Computed values

When bis(ethylcyclopentadienyl)ruthenium adsorbed on a full inhibitor layer of (dimethylamino)trimethylsilane (bound by SiMe3(NMe2) + H* → SiC3H9* + C2H7N; 2.5 per nm²) on amorphous HfO2 surface with an OH density of 6.7 nm⁻² (10 Pa gas pressure, 1.19 nm² cell) is calculated with transition-state theory on HSE06-D3(BJ)//r2SCAN+rVV10 (remark: not checked against measurements; one patch of a glass that a learned potential made; with estimated vibrations), the log10 of the equilibrium fractional coverage by the intact molecule at 250 °C, ignoring reactions is -5.5. We ran transition-state theory on rev-vdW-DF2//r2SCAN+rVV10 on the reaction Ru(dmbd)(CO)3 → RuC9H10O3(NH2)* (in which the surface's Si-N bond parts, with what it took from the surface in brackets; Ru(dmbd)(CO)3 = tricarbonyl(2,3-dimethylbutadiene)ruthenium) on amorphous Si3N4 with 4.3 NH2 and 4.3 NH per nm² (1.16 nm² cell, gas at 10 Pa) (remark: this method missed its lab check on sticking probabilities; its edge-sharing tetrahedra may be unusually reactive; one patch of a glass that a learned potential made; the product can fall back, so it assumes a further step that takes 1 s; the slab has a lower form; with estimated vibrations) and found that its log10 of the site-normalised net rate (s⁻¹) at 150 °C, parallel reactions not considered is -16.1, its log10 of the site-normalised net rate (s⁻¹) at 250 °C, parallel reactions not considered is -13.7, its log10 of the site-normalised net rate (s⁻¹) at 350 °C, parallel reactions not considered is -13.0 and its log10 of the site-normalised net rate (s⁻¹) at 450 °C, parallel reactions not considered is -13.4. We ran r2SCAN with semicore states on an In atom (bonded to 6 O at 2.12 to 2.25 Å) in a-InGaZnO (In:Ga:Zn = 3:1:2) (quenched sample no. 5, free of defects) (remark: such values missed their lab check, which had only other elements; a learned potential made the glass) and found that its nuclear quadrupole interaction constant C_Q(¹¹⁵In) is -184 MHz. When a threefold-coordinated Si atom with one dangling bond and three Si neighbours, near the interface between HfO2 and Si(001) (0.6 Å into the Si from interface 1, the upper (001) face of Si against HfO2, total charge 0, reaction: Si• + H2O → Si-OH + H) is calculated with RPBE (remark: one path at one site in one model; the released atom ends up bonded, not free; an end point may not be fully relaxed; not checked against measurements), the energy difference between final and initial states, E_f − E_i is 0.07 eV.